DFT results

| crystal | theory | remark | activation energy Ea (reference: reactants adsorbed separately) [eV] |
|---|---|---|---|
| reaction of adsorbed cyclo[C(CHCH2)CCHCHCH] with adsorbed O to adsorbed cyclo[C(CHCH2)CCCHCH] and OH on Ru(10-15) | rev-vdW-DF2 | this method missed its lab check; the barrier may be too low, as DFT didn't follow the whole path | 1.70 |
| N(CH3)2_ads + NH3_ads → HN(CH3)2_ads + NH2_ads over Mo(110) | RPBE//rev-vdW-DF2 | - | 0.73 |